Q: What does PET-OMat-S (machine-learned potential) give for Mn4SbAs3 (P-6m2) (remark: doubtful: the cell and its end members may not have kept one structure)?
A: The energy of mixing from MnSb and MnAs in the P63/mmc structure is 22.64 meV/atom.